First-principles data

the reaction NH3* → NH2* + H* on Mo(110) precovered with 5.3 Cl per nm², 1.12 nm² cell
functional: harmonic transition-state theory on RPBE//rev-vdW-DF2
remark: the layer rearranges into a higher form than its reference, and a lower one may exist; any barrier to entering the layer is left out
common logarithm of the reaction probability per surface collision from the gas phase at 300 °C, layer blocking not included: -9.3